According to rev-vdW-DF2, Mo(CO)3(ads) → Mo(CO)2(ads) + CO(ads) on Mo(110) has a Mo-C bond length in the transition state (breaking bond) of 2.82 angstrom, an imaginary frequency of the transition state (magnitude, rigid slab) of 103 cm⁻¹, a net QTAIM charge on the adsorbate in the transition state of -2.39 e and a ZPE difference between transition state and initial state of -0.01 eV.
At the rev-vdW-DF2 level, Mo(CO)5(ads) → Mo(CO)4(ads) + CO(ads) on hexagonal MoSi2(10-11) (Si termination) shows a Mo-C bond length in the transition state (breaking bond) of 2.71 angstrom, an imaginary frequency of the transition state (magnitude, rigid slab) of 147 cm⁻¹, a net QTAIM charge on the adsorbate in the transition state of -2.84 e and a ZPE difference between transition state and initial state of -0.02 eV.